Simulation summary

* Ir(100) surface with adsorbed Ir(acac)(CO), acac: acetylacetonate: rev-vdW-DF2 intra-adsorbate Ir–C bond length 1.85 Å